Compound	Case	Functional	Remark	Result
Ru(CO)5* → Ru(CO)4* + CO* on H-precovered, Al-terminated RuAl(100) (16.1 H/nm²)	periodic surface cell of 1.61 square nanometres	harmonic transition-state theory on RPBE//rev-vdW-DF2	may be too fast, as any rise to the separated fragments isn't counted	log10 k_fwd (s⁻¹) at 200 °C 11.8; log10 k_fwd (s⁻¹) at 300 °C 12.4; log10 k_fwd (s⁻¹) at 400 °C 12.7
reaction Ni(CH2CHCH2)(Cp)* → Ni(CH2CHCH)(Cp)* + H* on Al/Ni-terminated NiAl(110) precovered with 10.7 H per nm²	periodic surface cell of 0.94 square nanometres	harmonic transition-state theory on optB88-vdW//rev-vdW-DF2	the same calculation in rev-vdW-DF2 missed its lab check on clean surfaces' barriers; the barrier may be too high, as the path starts above the reactants' lowest state; may be too fast, as any rise to the separated fragments isn't counted	log10 k_fwd (s⁻¹) at 200 °C -1.0; log10 k_fwd (s⁻¹) at 300 °C 1.2; log10 k_fwd (s⁻¹) at 400 °C 2.7; decadic logarithm of the reactive sticking coefficient at 300 °C in the absence of blocking by the layer -10.1
reaction Ru(acac)2(CO)2* → Ru(acac)2(CO)* + CO* on Ru(10-15)	acac: acetylacetonate	harmonic transition-state theory on r²SCAN+rVV10//rev-vdW-DF2	the same calculation in rev-vdW-DF2 missed its lab check on barriers; no saddle, as the path falls straight to the products	log10 k_fwd (s⁻¹) at 200 °C 12.4; log10 k_fwd (s⁻¹) at 300 °C 12.4; log10 k_fwd (s⁻¹) at 400 °C 12.4; lg(k_rev/s⁻¹) at 300 °C, site-normalised, unit coverages -11.3; log10 of the reaction probability per gas-surface collision at 300 °C 0.0
the reaction SiH3N(CH3)2* → SiH2N(CH3)2* + H* on Co/Si-terminated CoSi2(110)	-	harmonic transition-state theory on optB88-vdW//rev-vdW-DF2	the same calculation in rev-vdW-DF2 missed its lab check on barriers; an adsorbed state has a lower form, perhaps behind a barrier; it probably has a faster way to split; DFT didn't follow the whole path	log10 k_fwd (s⁻¹) at 200 °C 11.4; log10 k_fwd (s⁻¹) at 300 °C 11.5; log10 k_fwd (s⁻¹) at 400 °C 11.6
MoO2I2* + H* → MoO2I* + HI* over Mo(110) at an H precoverage of 10.7 per nm²	periodic surface cell of 1.12 square nanometres	harmonic transition-state theory on optB88-vdW//rev-vdW-DF2	the same calculation in rev-vdW-DF2 missed its lab check on clean surfaces' barriers; it may split as it lands; the path's real top is probably higher; only an estimate, as no saddle converged; may be too fast, as any rise to the separated fragments isn't counted	log10 of the forward rate coefficient in s⁻¹ per surface site at 200 °C, for unit coverages of the reactants -12.4; log10 of the forward rate coefficient in s⁻¹ per surface site at 300 °C, for unit coverages of the reactants -7.9; log10 of the forward rate coefficient in s⁻¹ per surface site at 400 °C, for unit coverages of the reactants -4.7
Ir(CH2CHCH2)* dissociation to Ir(CH2CCH2)* + H* on N/Ir(111) with 5.8 N atoms/nm²	periodic surface cell of 1.03 square nanometres	harmonic transition-state theory on optB88-vdW//rev-vdW-DF2	the same calculation in rev-vdW-DF2 missed its lab check on clean surfaces' barriers; the barrier may be too low, as DFT didn't follow the whole path; DFT didn't follow the whole path	log10 k_fwd (s⁻¹) at 200 °C -1.9; log10 k_fwd (s⁻¹) at 300 °C 0.9; log10 k_fwd (s⁻¹) at 400 °C 2.9; lg(k_rev/s⁻¹) at 300 °C, site-normalised, unit coverages 8.6
elementary step cyclo[C(CH3)(SiH)CHCHCHCH]* → cyclo[C(CH3)(Si)CHCHCHCH]* + H* on Si-terminated HfSi (210), axes b < c < a	-	harmonic transition-state theory on r²SCAN+rVV10//rev-vdW-DF2	the same calculation in rev-vdW-DF2 missed its lab check on barriers	log10 k_fwd (s⁻¹) at 200 °C 7.2; log10 k_fwd (s⁻¹) at 300 °C 8.3; log10 k_fwd (s⁻¹) at 400 °C 9.1; lg(k_rev/s⁻¹) at 300 °C, site-normalised, unit coverages 10.6
chlorine loss from adsorbed SiCl3CH3 (SiCl3CH3* → SiCl2CH3* + Cl*) on the Si/Ti-terminated C54-TiSi2(131) slab with bulk axes a < b < c	-	harmonic transition-state theory on r²SCAN+rVV10//rev-vdW-DF2	the same calculation in rev-vdW-DF2 missed its lab check on barriers	log10 k_fwd (s⁻¹) at 200 °C 8.7; log10 k_fwd (s⁻¹) at 300 °C 9.3; log10 k_fwd (s⁻¹) at 400 °C 9.8; lg(k_rev/s⁻¹) at 300 °C, site-normalised, unit coverages -8.7; log10 of the reaction probability per gas-surface collision at 300 °C 0.0